Calculated properties

Formula, Space group, Case, Functional, Remark, Result
sapphire (alumina), -, "zinc dopant on an aluminum site complexed with a carbon dopant on an oxygen site, charge +2, spin 1/2, about C1 symmetry, nucleus: O with 4 Al at 1.83 to 1.98 Å, 2.53 Å from the atom with the most spin", hybrid DFT (HSE06), -, ¹⁷O Fermi contact term -13.9 MHz; anisotropic ¹⁷O hyperfine coupling constant b (A∥ = a + 2b) -6.35 MHz; ¹⁷O quadrupole coupling constant 2.79 MHz; quadrupolar asymmetry parameter ηQ 0.20; integrated spin magnetization in the atom's Voronoi volume 0.035 electrons; atomic s spin population ρs (PAW sphere) 0.002 electrons
zircon-type hafnium silicate, -, "oxygen vacancy defect complexed with a titanium dopant on a hafnium site, charge -2, spin 1, about Cs symmetry, nucleus: O with 1 Si at 1.61 Å, 1 Hf at 2.06 Å and 1 Ti at 2.27 Å, 2.27 Å from the atom with the most spin, mean of 2 alike", r2SCAN on HSE06 geometries, in a test radical the isotropic part was over 25% off the all-electron value, ¹⁷O Fermi contact term -2.80 MHz; anisotropic ¹⁷O hyperfine coupling constant b (A∥ = a + 2b) -1.36 MHz
monoclinic ZrO2, P21/c, "Ta on Zr's site next to interstitial H, charge +1, spin 1/2, about C1 symmetry, nucleus: O with 1 H at 1.92 Å, 1 Ta at 2.06 Å and 2 Zr at 2.10 to 2.17 Å, 2.06 Å from the atom with the most spin", hybrid DFT (HSE06), this charge is never the stable one, ¹⁷O Fermi contact term 3.95 MHz; anisotropic ¹⁷O hyperfine coupling constant b (A∥ = a + 2b) -3.24 MHz; ¹⁷O quadrupole coupling constant -1.73 MHz; quadrupolar asymmetry parameter ηQ 0.34; integrated spin magnetization in the atom's Voronoi volume 0.036 electrons; atomic s spin population ρs (PAW sphere) -0.001 electrons
ordered Hf0.5Zr0.5O2, "Pc, monoclinic", "strontium dopant on a hafnium site complexed with a carbon dopant on an oxygen site, polar orthorhombic phase, Hf and Zr in alternate (001) planes, charge -1, spin 1/2, on the O site with 2 Hf and 1 Zr at a mean 2.11 Å, about C1 symmetry, nucleus: O with 2 Hf at 2.13 to 2.28 Å and 2 Zr at 2.18 to 2.20 Å, 2.62 Å from the atom with the most spin", PBEsol on HSE06 geometries, -, ¹⁷O Fermi contact term -13.2 MHz; anisotropic ¹⁷O hyperfine coupling constant b (A∥ = a + 2b) -4.84 MHz; ¹⁷O quadrupole coupling constant -1.28 MHz; integrated spin magnetization in the atom's Voronoi volume 0.033 electrons